Simulation summary

* sapphire (Al2O3), (Ga_Al–Ga_Al) defect complex, charge +1, spin 1/2, about C1 symmetry, nucleus: Al with 6 O at 1.82 to 1.99 Å, 1.86 Å from the atom with the most spin: PBEsol on HSE06 geometries e²qQ/h of ²⁷Al -3.13 MHz, net spin within the atom's Voronoi cell -0.004 electrons